Calculated properties

Formula	System	Functional	Remark	Activation barrier [eV]
clean TiN(100)	reaction C6H18NSi2* → CH3* + C5H15NSi2* at a full inhibitor layer of hexamethyldisilazane (bound by SiMe3(NHSiMe3) → Si2C6H18N* + ½ H2; 1.7 per nm²), 1.78 nm² supercell	r²SCAN+rVV10	this method missed its lab check on layers' densities and losses; an unconfirmed saddle; the saddle may be that of another motion	1.55